First-principles data

r²SCAN predicts that P on S's site next to a vacancy of Mo in 2H-MoS2 (P63/mmc) (2H polytype, at the measured lattice, charge -3, C1 but nearly Cs symmetry) (remark: the structure may be metastable in r2SCAN) has a bond length r(P–S) in the defect centre of 2.084 Å and a total magnetic moment (spin contribution) of 0 Bohr magnetons.